{"compound": "H interstitial near the amorphous HfO2/amorphous In3GaZn2O8 interface", "system": "7.0 Å from interface 2 in a-In3GaZn2O8, bonded to 1 O for q = +1 and to 2 In for q = -1", "method": "DFT-HSE06", "remark": "one site in one model; its depth differs with its charge", "net spin moment (charge state -1) [μB]": 0.00, "length of the H atom's shortest bond, to In (charge state -1) [Å]": 1.853, "intrinsic atomic orbital (IAO) charge of the H atom (charge state -1) [e]": -0.23}
{"compound": "H interstitial near the amorphous SiO2/amorphous InGaZnO4 interface", "system": "4.1 Å from interface 2 in a-SiO2, bonded to 1 O for q = +1 and to 1 Si for q = -1", "method": "DFT-HSE06", "remark": "one site in one model", "net spin moment (charge state -1) [μB]": 0.00, "length of the H atom's shortest bond, to Si (charge state -1) [Å]": 1.464, "intrinsic atomic orbital (IAO) charge of the H atom (charge state -1) [e]": -0.19}
{"compound": "Ti on Hf's site near the interface of amorphous HfO2 on amorphous SiO2", "system": "0.4 Å into the amorphous HfO2 from interface 2, at a site bonded to 7 O", "method": "DFT-HSE06", "remark": "one site in one model", "net spin moment (charge state -2) [μB]": 2, "length of the Ti atom's shortest bond, to O (charge state -2) [Å]": 2.037, "intrinsic atomic orbital (IAO) charge of the Ti atom (charge state -2) [e]": 1.13, "largest Hirshfeld spin of one atom, on Ti (charge state -2) [μB]": 1.60}
{"compound": "interstitial C near the interface of SiO2 with the polar 4H-SiC faces, (0001) and (000-1)", "system": "4.5 Å inside the a-SiO2 layer, measured from interface 2 with the C-face (000-1) of 4H-SiC, charge +2: bonded to 1 O + 1 Si, charge -2: bonded to 1 O + 2 Si", "method": "DFT-HSE06", "remark": "one site in one model", "net spin moment (charge state +2) [μB]": 0.00, "length of the C atom's shortest bond, to O (charge state +2) [Å]": 1.109, "intrinsic atomic orbital (IAO) charge of the C atom (charge state +2) [e]": 0.34}
{"compound": "nitrogen vacancy near the Si4O5N2/Si(001) interface", "system": "3-coordinated site (all Si) in amorphous Si4O5N2, 0.4 Å away from interface 1", "method": "DFT-HSE06", "remark": "one site in one model; the defect moves or rebonds away from this site", "net spin moment (charge state +1) [μB]": 0.00, "shortest distance across the vacancy, Si-Si (charge state +1) [Å]": 2.52}
{"compound": "Si DB with Si_2O backbonding near the interface of ZrO2/SiO2/Si(001)", "system": "0.5 Å deep in Si, interface 4, bottom Si(001)/SiO2 interface", "method": "DFT-HSE06", "remark": "one site in one model", "net spin moment (charge state 0) [μB]": 1, "length of the Si atom's shortest bond, to O (charge state 0) [Å]": 1.64, "intrinsic atomic orbital (IAO) charge of the Si atom (charge state 0) [e]": 0.53, "largest Hirshfeld spin of one atom, on Si (charge state 0) [μB]": 0.59}
{"compound": "O vacancy near the amorphous HfO2/amorphous InGaZnO4 interface", "system": "interface 1, depth 2.7 Å into a-InGaZnO4, CN(Ga) = 1, CN(In) = 1, CN(Zn) = 1", "method": "DFT-HSE06", "remark": "one site in one model", "net spin moment (charge state 0) [μB]": 0.00, "shortest distance across the vacancy, Zn-In (charge state 0) [Å]": 2.91}
{"compound": "near-interfacial V_O defect containing 2 added H atoms, a-HfO2 on a-InGaZn4O7", "system": "at a depth of 0.9 Å in amorphous InGaZn4O7 from interface 2", "method": "DFT-HSE06", "remark": "one site in one model; the passivant doesn't stay bonded at the defect; the defect moves or rebonds away from this site; its depth differs with its charge", "net spin moment (charge state +3) [μB]": 1, "largest Hirshfeld spin of one atom, on In (charge state +3) [μB]": 0.31}